First-principles data

KNaH2O2 [Pm], on the lattice of RbNaH2O2
functional: PBEsol
mean distance to the closest neighbouring atom: 1.489 Å
mean K-site bond distance (CN = 15): 3.076 Å

Pb2GeSiO8 [Cmm2, no. 35], under biaxial strain of +1.5% in the (010) plane, other dimensions fixed
functional: PBEsol
mean distance to the closest neighbouring atom: 1.909 Å
minimum first-shell coordination distance d_min of Ge: 1.912 Å
largest Ge–ligand distance in the first coordination shell: 2.022 Å

BaSrHfTiO6 [F-43m, no. 216], under biaxial strain of -2.25% in the (001) plane, other dimensions fixed
functional: PBEsol
mean distance to the closest neighbouring atom: 2.110 Å
minimum first-shell coordination distance d_min of Sr: 2.783 Å
largest Sr–ligand distance in the first coordination shell: 2.816 Å

MgAl2CGe [P3m1, no. 156], +2.4% strain along [0001], no Poisson relaxation
functional: r²SCAN
mean distance to the closest neighbouring atom: 2.288 Å
minimum first-shell coordination distance d_min of Mg: 2.710 Å
largest Mg–ligand distance in the first coordination shell: 2.979 Å

TiHfGe2Si2 [C2], on the lattice of TiTaGe2Si2
functional: PBE
mean distance to the closest neighbouring atom: 2.599 Å
mean Hf-site bond distance (CN = 10): 2.757 Å

TiWAl4 [Amm2], +2% uniaxial strain along [001], other dimensions held
functional: PBEsol
mean distance to the closest neighbouring atom: 2.690 Å
minimum first-shell coordination distance d_min of Ti: 2.723 Å
largest Ti–ligand distance in the first coordination shell: 2.939 Å

Li2ZnSnSe4 [I-4, no. 82], under biaxial strain of +2% in the (001) plane, other dimensions fixed
functional: PBE
mean distance to the closest neighbouring atom: 2.545 Å
minimum first-shell coordination distance d_min of Sn: 2.586 Å
largest Sn–ligand distance in the first coordination shell: 2.586 Å

HfZr3O8 [P-4m2], +2.4% uniaxial strain along [110], other dimensions held
functional: r²SCAN
mean distance to the closest neighbouring atom: 2.080 Å
minimum first-shell coordination distance d_min of Zr: 2.083 Å
largest Zr–ligand distance in the first coordination shell: 2.083 Å

ordered Mg0.125Zn0.875S [P3m1, no. 156], under biaxial strain of +3% in the (0001) plane, other dimensions fixed
functional: PBE
mean distance to the closest neighbouring atom: 2.401 Å
minimum first-shell coordination distance d_min of S: 2.386 Å
largest S–ligand distance in the first coordination shell: 2.490 Å

fcc cobalt
functional: PBEsol
mean distance to the closest neighbouring atom: 2.450 Å
a: 3.464 Å
mean Co-site bond distance (CN = 12): 2.450 Å
expt.: a = 3.55 Å (β, fcc)

Pb2GaVO6 [P4/mmm], on the lattice of Pb2GaNbO6
functional: PBE
mean distance to the closest neighbouring atom: 2.111 Å
mean V-site bond distance (CN = 6): 1.958 Å

silica [I-4, no. 82], under biaxial strain of +1.5% in the (110) plane, other dimensions fixed
functional: PBE
mean distance to the closest neighbouring atom: 1.624 Å
minimum first-shell coordination distance d_min of O: 1.621 Å
largest O–ligand distance in the first coordination shell: 1.629 Å

NbBSi2 [R3m, no. 160], in the NbBGe2 lattice
functional: PBEsol
mean distance to the closest neighbouring atom: 2.357 Å
average Si-site bond length (first coordination sphere): 2.865 Å

Sc2InN3 [Immm, no. 71], -3.6% strain along [100], no Poisson relaxation
functional: PBE
mean distance to the closest neighbouring atom: 2.214 Å
minimum first-shell coordination distance d_min of In: 2.291 Å
largest In–ligand distance in the first coordination shell: 2.311 Å

ZnMn2Se4 [Fd-3m], -1.5% biaxial strain in the (001) plane, other dimensions held
functional: PBEsol
mean distance to the closest neighbouring atom: 2.430 Å
minimum first-shell coordination distance d_min of Mn: 2.491 Å
largest Mn–ligand distance in the first coordination shell: 2.504 Å

iron telluride [Cmme, no. 67], under biaxial strain of +2.4% in the (001) plane, other dimensions fixed
functional: rev-vdW-DF2
mean distance to the closest neighbouring atom: 2.543 Å
minimum first-shell coordination distance d_min of Te: 2.543 Å
largest Te–ligand distance in the first coordination shell: 2.543 Å

RbO4I [F-43m, no. 216], at 1.5 GPa
functional: PBE
remark: doubtful
mean distance to the closest neighbouring atom: 2.091 Å

Sn2Ge5Si5 [P1, no. 1], sheared by +0.75% between the [010] and [001] axes
functional: r²SCAN
mean distance to the closest neighbouring atom: 2.443 Å
minimum first-shell coordination distance d_min of Ge: 2.402 Å
largest Ge–ligand distance in the first coordination shell: 2.570 Å

MoSnO4 [Cmmm], +3.6% shear strain between [010] and [100]
functional: PBE
mean distance to the closest neighbouring atom: 2.041 Å
minimum first-shell coordination distance d_min of O: 2.005 Å
largest O–ligand distance in the first coordination shell: 2.093 Å

Hg2Cd5S6Te [R3m, no. 160], in the Hg2Zn5S6Te lattice
functional: PBEsol
mean distance to the closest neighbouring atom: 2.410 Å
mean Cd-site bond distance (CN = 4): 2.442 Å

CdTe [Fm-3m], on the lattice of MnTe
functional: PBE
mean distance to the closest neighbouring atom: 2.882 Å
mean Cd-site bond distance (CN = 6): 2.882 Å

Ni5Al3 [Cmmm, no. 65], under biaxial strain of -3% in the (001) plane, other dimensions fixed
functional: PBEsol
mean distance to the closest neighbouring atom: 2.371 Å
minimum first-shell coordination distance d_min of Ni: 2.338 Å
largest Ni–ligand distance in the first coordination shell: 2.831 Å

TiVO3 [R3c, no. 161], in the CrVO3 lattice
functional: PBEsol
mean distance to the closest neighbouring atom: 1.934 Å
mean Ti-site bond distance (CN = 6): 1.986 Å

WAs2O7 [P21/c, no. 14], under biaxial strain of +2.4% in the (010) plane, other dimensions fixed
functional: LDA
mean distance to the closest neighbouring atom: 1.739 Å
minimum first-shell coordination distance d_min of As: 1.707 Å
largest As–ligand distance in the first coordination shell: 2.334 Å